DFT results

* rutile GeO2 in No. 136, oxygen vacancy, charge +1, spin 1/2, about C2v symmetry, nucleus: Ge with 6 O at 1.87 to 1.95 Å, 3.41 Å from the atom with the most spin: DD-PBE0 on HSE06 geometries (remark: this charge is never the stable one) quadrupole coupling eQVzz/h of ⁷³Ge 18.1 MHz, net spin on the atom (in its Voronoi cell) 0.018 electrons
* α-Al2O3, germanium incorporated on the aluminum sublattice, charge 0, spin 1/2, about C3 symmetry, nucleus: Ge with 6 O at 1.97 to 2.12 Å, part of the defect and with the most spin: PBEsol on HSE06 geometries (remark: this charge is never the stable one) quadrupole coupling eQVzz/h of ⁷³Ge -12.2 MHz, net spin on the atom (in its Voronoi cell) 0.362 electrons